Computed values

Calculations on brucite-type H₂CoO₂ (-1.5% (0001) biaxial strain) with r2SCAN+rVV10 (remark: doubtful: the average over energy may be far from the value at the Fermi level itself, and can even change the other way) yield a near-Fermi-level density of states (DOS, window half-width ≈ 0.2 eV) of 0.966 states/eV per atom.
With GW (G0W0@LDA), we obtain for zinc-blende CdSe a calculated Eg of 1.0 eV. Experimentally, it has a band gap of 1.7 eV (sphalerite, 300 K, direct).
Calculations on delta-YH₂ (Fm3̄m, cubic) with MS2 yield a calculated Eg of 0.0 eV.
With PET-OMat-S (machine-learned potential), we obtain for MgCdTe2 (P-4m2) (-0.8% uniaxial strain along [001]) (remark: without LO-TO splitting) an ω_max(Γ) of 245 cm-1.
Calculations on Tl₂Al₂SSe₃ (P3m1, trigonal) with PET-OMat-S+D3(BJ) (machine-learned potential) yield a mean atomic volume of 26 Å³/atom.
With DFT (LDA), we obtain for α-cristobalite GeO₂ (P4₁2₁2, tetragonal) a compression modulus of 26 GPa. Experimentally, GeO2 (rutile, P42/mnm) has a bulk modulus of 257.6 GPa (ultrasonics).
With DFT-r2SCAN, we obtain for Ta5CN4 (R-3m) (at 3 GPa) a mean atomic volume of 11 Å³/atom.
With DFT-PBEsol, we obtain for ordered Hf₀.₈Ti₀.₂C (R3̄m, rhombohedral) a density of 11.56 g/cm³, a ⟨dNN⟩ of 2.269 Å, a lattice constant a of 3.224 Å, a cell length c of 39.34 Å and a ⟨dNN⟩ (Ti site, 6-fold coordination) of 2.219 Å.
Calculations on ZrO2 (P42/nmc) with DFT (LDA) yield a calculated Eg of 3.9 eV. Experiment gives ZrO2 (P42/nmc) a band gap of 5.8 eV (tetragonal).
With DFT-PBEsol, we obtain for ZnBi2GeO6 (R3) (on the lattice of ZnBi2SnO6) a me* of 0.90 m_e.
Calculations on PbGeCSi (P3m1, trigonal) with PET-OMAD-S (machine-learned potential) (remark: without LO-TO splitting) yield an ω_max(Γ) of 733 cm-1.
With AM05, we obtain for intermetallic TiWRu₂ (P4/mmm, tetragonal) a near-Fermi-level density of states (DOS, window half-width ≈ 0.2 eV) of 0.711 states/eV per atom and a mean Fermi velocity ⟨vF⟩ of 4.483 10⁵ m/s.